{"compound": "CrMnRuSb", "space_group": "F-43m", "system": "neutral manganese monovacancy, 32-atom supercell", "method": "HSE06", "near-Fermi-level density of states (DOS, window half-width ≈ 0.4 eV) [states/eV per atom]": 0.197, "spin polarisation near the Fermi level [%]": 54.59, "total spin magnetic moment of the cell [μ_B]": 57.49, "maximum site-projected spin moment [μ_B]": 4.327}
{"compound": "Ta2NbW4", "space_group": "Cm", "system": "neutral tungsten-on-tantalum antisite defect (14-fold site), 28-atom supercell", "method": "OFR2", "near-Fermi-level density of states (DOS, window half-width ≈ 0.4 eV) [states/eV per atom]": 0.622}